First-principles data

nickel selenide NiSe2 (P-3m1)
functional: r2SCAN
remark: doubtful: it includes the strain energy of another functional's geometry
ΔE relative to the pyrite structure: -68.61 meV atom⁻¹